DFT results

(101) surface of α-cristobalite SiO2 with 4.9 Q³ silanols per nm², reaction Mg-O-H* + LaCp3 → Mg-O-La(C5H5)2* + CpH (next cycle's ligand exchange; following O-H* + MgCp2 → O-Mg(C5H5)* + CpH and then O-Mg(C5H5)* + H2O → O-Mg(OH)* + CpH; the grafted Mg is bonded to two O and one OH of the surface), computational cell spanning 1.63 nm^2 by r2SCAN+rVV10 (remark: the reference surface relaxed to a lower form; the starting fragment isn't quite the equation's) -> H-C distance at the transition state (a bond that the reaction forms) 1.34 Å, La-O distance at the transition state (a bond that the reaction forms) 2.71 Å, O-H distance at the transition state (a bond that the reaction breaks) 1.31 Å, La-C distance at the transition state (a bond that the reaction breaks, shortest of 5) 2.96 Å, La-C distance at the transition state (a bond that the reaction breaks, longest of 5) 3.19 Å, lower bound on the transition state's imaginary frequency 967 cm-1
H-terminated AlN(0001) apart from the reaction site, reaction GaCl3(g) + NH2* → NH(GaCl2)* + HCl(g) (exchange with a surface group; the two bonds swap partners) at a surface Al atom, 3/4 ML H, with an H-terminated Al neighbour, 1.00 nm² supercell by ωB97M-V//r2SCAN+rVV10 (remark: not checked against measurements; a higher saddle may lie on the way; a lower path may exist; no saddle was found; the surface rearranged as it relaxed) -> activation barrier (from the start of the path) 3.20 eV